Q: What does MACE-MPA-0 (machine-learned potential) give for MoGaO4 (I41/a)?
A: The atomic volume is 10.3 Å³/atom.

Task: estimate the MS-PBEl result for the (110) facet of HfZr3Pd2 (P4mm) (t_film = 4.7 Å).
Answer: workfunction 3.79 eV